Calculated properties

| crystal | symmetry | system | method | remark | result |
|---|---|---|---|---|---|
| Ca2Ru3O8 | C2/m, No. 12 | neutral Cu at an interstitial site (Cu_i), 26-atom cell | HISS | - | net spin magnetisation per cell 7 μB; maximum spin magnetic moment on a single atom 1.359 μB |
| Sn3Ge2SiN8 | R3m, No. 160 | neutral vacancy on the N sublattice (VN) (site 4 of 4), 56-atom cell | HISS | doubtful | net spin magnetisation per cell 1 μB |
| NaBiTi2O6 | P4mm | Si substituting for Bi, 1 in 4 | r2SCAN+rVV10 | doubtful: it relaxed to a cell whose proportions differ from the given one's by over 8% | net spin magnetisation per cell 1 μB; maximum spin magnetic moment on a single atom 0.089 μB |
| MgO | Fm-3m, No. 225 | Mg-site Nb (NbMg), 12.5% Nb | DFT-PBEsol | - | net spin magnetisation per cell 2.984 μB; maximum spin magnetic moment on a single atom 1.588 μB |
| YCuO3 | Pbcm, No. 57 | O-site N (NO) (next to 2 Cu), 1 in 24 | DFT-r2SCAN | - | net spin magnetisation per cell 1 μB; maximum spin magnetic moment on a single atom 0.682 μB |
| LaAgInGa | F-43m, No. 216 | In-site Cd (CdIn), 25% Cd | r2SCAN+rVV10 | doubtful | net spin magnetisation per cell 0.407 μB; maximum spin magnetic moment on a single atom 0.019 μB |
| NaGeSbO5 | C2/c, No. 15 | O-site N (NO) (site 2 of 3), 1 in 20 | DFT-PBEsol | - | net spin magnetisation per cell 1 μB; maximum spin magnetic moment on a single atom 0.639 μB |
| wolframite-type ScNbO4 | - | Nb-site Ba (BaNb), 1 in 4 | PBEsol+SOC | doubtful | net spin magnetisation per cell 1.757 μB; maximum spin magnetic moment on a single atom 0.398 μB; maximum absolute m_orb over all atomic sites 0.003 μB |
| Rb2ZrClBr5 | I4mm, No. 107 | neutral vacancy on the Cl sublattice (VCl), 36-atom cell | r2SCAN+D3(BJ) | - | net spin magnetisation per cell 1 μB; maximum spin magnetic moment on a single atom 0.384 μB |
| Ti2Ta2Co | I4/mmm, No. 139 | neutral Ti on the Co site (TiCo), 25-atom cell | BEEF-vdW | - | net spin magnetisation per cell 0.001 μB; maximum spin magnetic moment on a single atom 0.000 μB |
| rhombohedral KNbO3 | - | Nb-site Ni (NiNb), 11.1% Ni | mBEEF | doubtful | net spin magnetisation per cell 1 μB |
| stannite-type Cu2ZnSnSe4 | - | Sn-site W (WSn), 1 in 4 | r2SCAN+D3(BJ)-ATM | doubtful: the moment doesn't fit the electron count, so bands are partly filled on this k-mesh | net spin magnetisation per cell 1.894 μB; maximum spin magnetic moment on a single atom 1.228 μB |
| MgSiO3 post-perovskite | Cmcm, No. 63 | Si-site Bi (BiSi), 25% Bi | DFT-PBEsol | - | net spin magnetisation per cell 1 μB; maximum spin magnetic moment on a single atom 0.374 μB |
| cubic Mn2O3 | - | neutral vacancy on the O sublattice (VO), 40-atom cell | PBEsol+SOC | - | net spin magnetisation per cell 63.97 μB; maximum spin magnetic moment on a single atom 3.862 μB; maximum absolute m_orb over all atomic sites 0.020 μB |
| LiBa2ReN4 | P2_1/m, No. 11 | Re-site W (WRe), 25% W | mTASK | - | net spin magnetisation per cell 1 μB; maximum spin magnetic moment on a single atom 0.539 μB |
| Ca2Cu4AlGe3 | C222, No. 21 | Cu-site Fe (FeCu) (site 2 of 3), 1 in 12 | HSE12s | doubtful | net spin magnetisation per cell 3.551 μB |
| AgZn2AlSe4 | I-42m, No. 121 | Al-site Ni (NiAl), 1 in 5 | AM05 | doubtful: the moment doesn't fit the electron count, so bands are partly filled on this k-mesh | net spin magnetisation per cell 2.686 μB; maximum spin magnetic moment on a single atom 1.208 μB |
| Mg2SiO4 | P-3m1, No. 164 | Si-site Ga (GaSi), 1 in 6 | rSCAN | - | net spin magnetisation per cell 1 μB; maximum spin magnetic moment on a single atom 0.188 μB |
| CdCr2SnO6 | R3, No. 146 | Cd-site In (InCd), 1 in 4 | r2SCAN+rVV10 | - | net spin magnetisation per cell 24.93 μB; maximum spin magnetic moment on a single atom 3.018 μB |
| Sc2TaNbO8 | P2, No. 3 | Sc-site Cd (CdSc) (site 2 of 2), 1 in 4 | SCAN | - | net spin magnetisation per cell 1 μB; maximum spin magnetic moment on a single atom 0.144 μB |
| Li2MnSnSe4 | I-4 | Sb substituting for Mn, 1 in 4 | DFT-HSE06 | doubtful: the k-mesh, or the interpolation on it, may be too coarse | net spin magnetisation per cell 4 μB |
| CaMnF6 | P312, No. 149 | neutral vacancy on the F sublattice (VF), 24-atom cell | DFT-PBEsol | - | net spin magnetisation per cell 10 μB; maximum spin magnetic moment on a single atom 3.219 μB |
| AgInSeO5 | C2/c, No. 15 | neutral vacancy on the In sublattice (VIn), 32-atom cell | PBEsol+SOC | doubtful: the moment doesn't fit the electron count, so bands are partly filled on this k-mesh | net spin magnetisation per cell 2.202 μB; maximum spin magnetic moment on a single atom 0.475 μB; maximum absolute m_orb over all atomic sites 0.097 μB |
| CsRbCd2P2 | P-3m1 | neutral Cd-on-P antisite, 24-atom cell | DFT (LDA) | doubtful: the moment doesn't fit the electron count, so bands are partly filled on this k-mesh | net spin magnetisation per cell 0.586 μB; maximum spin magnetic moment on a single atom 0.038 μB |